Simulation summary

[SOGGA] Au₈ZnAl₂ (P1̄) (remark: doubtful: it includes the strain energy of another functional's geometry): formation energy = -0.23 eV per atom
[HSE06] TaV5Nb (P-1): formation energy = 0.03 eV per atom
[MS0] ordered Sr₂Si₀.₇₅Ge₀.₂₅O₄ (P1) (remark: doubtful: it includes the strain energy of another functional's geometry): formation energy = -3.08 eV per atom
[revTPSS] Ag₂SnS₂Se (Cmc2₁) (remark: doubtful: it includes the strain energy of another functional's geometry): formation energy = -0.16 eV per atom
[PBEsol] Ba₄Mg₄Pb₃Ge (I4mm): formation energy = -0.54 eV per atom
[PBEsol] Y4Ag3Zn (P4/mmm): formation energy = -0.35 eV per atom
[MACE-MPA-0+D3(BJ) (machine-learned potential)] BiInSb2Se6 (Cm): formation energy = -0.40 eV per atom
[PBEsol] ordered LaSb₂O₄Br₀.₅Cl₀.₅ (I4/mmm): formation energy = -2.06 eV per atom
[HSE06+D3(BJ)] 1T-PdSe₂, sheet, 1L (remark: doubtful: it includes the strain energy of another functional's geometry): formation energy = -0.10 eV per atom
[HSE06] Hf₂BN (Cmcm) (remark: doubtful: it includes the strain energy of another functional's geometry): formation energy = -1.29 eV per atom
[PBEsol] Cu3AgSb4S8 (Pm): formation energy = -0.27 eV per atom
[r²SCAN] VSiGe (P3₁12): formation energy = -0.26 eV per atom
[HSE06] Hf3Si2 (P4/mbm) (remark: doubtful: it includes the strain energy of another functional's geometry): formation energy = -0.87 eV per atom
[PBEsol] Ca2Pd3Bi (R-3m): formation energy = -0.66 eV per atom
[WC] Sc5Co (C2/m) (remark: doubtful: it includes the strain energy of another functional's geometry): formation energy = -0.10 eV per atom
[HSE06] Mg₃Zn₂Sn (P4/mmm) (remark: doubtful: it includes the strain energy of another functional's geometry): formation energy = -0.05 eV per atom
[r²SCAN+D3(BJ)] ordered Hf₀.₅Ti₀.₅SSe (Pm): formation energy = -1.56 eV per atom
[r²SCAN] Sc2SnO2 (I4/mmm): formation energy = -2.69 eV per atom
[WC] ordered CdSiP₁.₅As₀.₅ (C2) (remark: doubtful: it includes the strain energy of another functional's geometry): formation energy = -0.18 eV per atom
[PBEsol] LaY₅N₆ (C2/m): formation energy = -1.74 eV per atom
[SOGGA] HfTiV10 (C2/m): formation energy = 0.09 eV per atom
[OFR2] CsRb₂Au₃As₂ (R3̄m): formation energy = -0.53 eV per atom
[LDA] LaCu₂GaGe (P4/nmm) (remark: doubtful: it includes the strain energy of another functional's geometry): formation energy = -0.54 eV per atom
[r²SCAN] Ca₂Pd₃Ag (R3̄m): formation energy = -0.62 eV per atom